DFT results

Compound & Symmetry & System & Theory & Cell volume per atom [Å³/atom] \\
\hline
ordered Mg$_{0.2}$Zn$_{0.8}$S & R3m & biaxial ε$_{∥}$ = -1.5%, (0001) plane & GGA-PBE & 20.3 \\
sodium tin phosphide (NaSnP) & P6$_{3}$mc & biaxial ε$_{∥}$ = +3%, (10$\bar{1}$0) plane & GGA-PBE & 27.5 \\